According to SCAN+rVV10, MgZnS2 (space group P3m1) has a mh* (harmonic average over directions) of 0.557 mₑ.
According to DFT (r2SCAN), Mo1 O4 Sr1 (space group I4/mcm, no. 140) (remark: doubtful) has a mh* (harmonic average over directions) of 1.692 mₑ.